PET-OMat-S (machine-learned potential) run on ordered In₀.₅Ga₀.₅Sb (P3m1) finished: volume = 33.4 Å³/atom